DFT results

At the rev-vdW-DF2//r²SCAN+rVV10 level, the reaction O-H* + ZrCp(NMe2)3 → O-Zr(C5H5)(NMe2)2* + HNMe2 (ZrCp(NMe2)3 = (cyclopentadienyl)tris(dimethylamido)zirconium) at a full inhibitor layer of (dimethylamino)trimethylsilane (bound by SiMe3(NMe2) + H* → SiC3H9* + C2H7N; 2.5 per nm²) on amorphous HfO₂ surface bearing 6.7 OH groups per nm² (surface cell area 1.19 nm²) (remark: not checked against measurements; a surface atom is drawn up, over an unknown barrier; one patch of a glass that a learned potential made; other bonds change too) shows a reaction energy to the fully separated products, referenced to the separated reactants of 0.27 eV.

According to transition-state theory on rev-vdW-DF2//r²SCAN+rVV10, the reaction Hf(NMe2)4 → C8H23HfN4* + H* (by C-H scission, on the surface's metal atoms; Hf(NMe2)4 = tetrakis(dimethylamido)hafnium) at a full inhibitor layer of (dimethylamino)trimethylsilane (bound by SiMe3(NMe2) → SiC3H9* + C2H6N*; 1.1 per nm²) on Ru(0001), with a quarter layer of O in hcp hollows (2×2) (1.76 nm² cell, gas at 10 Pa) (remark: not checked against measurements; the inhibitors move aside, over an unknown barrier; with estimated vibrations) has a common logarithm of the forward reaction rate coefficient (per second, from the adsorbed state) at 250 °C of 0.8.

According to transition-state theory on rev-vdW-DF2//r²SCAN+rVV10, the reaction TiI4 → TiI3* + I* on bare Cu(111) (0.88 nm² cell, gas at 10 Pa) (remark: this method missed its lab check on sticking probabilities) has an Arrhenius activation energy Ea with the adsorbed state as initial state, T = 250 °C of 0.18 eV, a common logarithm of the forward reaction rate coefficient (per second, from the adsorbed state) at 250 °C of 10.7, a log10 of the backward rate constant (s⁻¹) at 250 °C of 9.9 and a base-10 logarithm of the per-site forward rate in s⁻¹ at 250 °C, assuming no reverse reaction of 4.0.

According to transition-state theory on rev-vdW-DF2//r²SCAN+rVV10, the reaction C8H20NSi* + H2O → SiMe2(nBu)(NMe2) + OH* at a full inhibitor layer of butyl(dimethylamino)dimethylsilane (bound by SiMe2(nBu)(NMe2) → SiC8H20N* + ½ H2; 2.0 per nm²) on clean (110) surface of tungsten (1.48 nm² periodic slab, gas held at 10 Pa) (remark: r2SCAN+rVV10 missed its lab check on layers' densities and losses; a higher saddle may lie on the way; the loss may only thin the layer) has a log10 of the site-normalized net reaction rate in s⁻¹ at 150 °C, with competing channels neglected of -5.4, a log10 of the site-normalized net reaction rate in s⁻¹ at 250 °C, with competing channels neglected of -4.2, a log10 of the site-normalized net reaction rate in s⁻¹ at 350 °C, with competing channels neglected of -3.4 and a log10 of the site-normalized net reaction rate in s⁻¹ at 450 °C, with competing channels neglected of -2.8.

According to transition-state theory on rev-vdW-DF2//r²SCAN+rVV10, the reaction GaMe3 → GaMe2* + Me* (GaMe3 = trimethylgallium) at a full inhibitor layer of butanethiol (bound by BuSH → C4H9S* + ½ H2; 5.6 per nm²) on bare TiN(100) (1.78 nm² cell, gas at 10 Pa) (remark: not checked against measurements; from a constrained structure, not a true saddle; its electronic state is in doubt; the final products' energy is unknown; the inhibitors move aside, over an unknown barrier; the reference layer relaxed to a lower form; with estimated vibrations) has a log10 of the site-normalized net reaction rate in s⁻¹ at 150 °C, with competing channels neglected of -42.4, a log10 of the site-normalized net reaction rate in s⁻¹ at 250 °C, with competing channels neglected of -34.5 and a log10 of the site-normalized net reaction rate in s⁻¹ at 350 °C, with competing channels neglected of -29.2.

At the transition-state theory on r²SCAN+rVV10 level, the reaction O-[C10H23Si]* + Ru(EtCp)2 → O-Ru(EtCp)* + [C10H23Si]EtCp (Ru(EtCp)2 = bis(ethylcyclopentadienyl)ruthenium) at a full inhibitor layer of (dimethylamino)dimethyl(octyl)silane (bound by SiMe2(nOct)(NMe2) + H* → SiC10H23* + C2H7N; 2.8 per nm²) on amorphous SiO₂ surface bearing 4.1 OH groups per nm² (1.45 nm² periodic slab, gas held at 10 Pa) (remark: not checked against measurements; a structure isn't fully relaxed; from a constrained structure, not a true saddle; one patch of a glass that a learned potential made; the slab has a lower form; with estimated vibrations) shows an Arrhenius activation energy Ea with the adsorbed state as initial state, T = 250 °C of 5.58 eV, a log10 A (s⁻¹), reaction from the adsorbed state, 250 °C of 11.1, a common logarithm of the forward reaction rate coefficient (per second, from the adsorbed state) at 250 °C of -42.7 and a log10 of the reactive uptake coefficient at 250 °C of -51.7.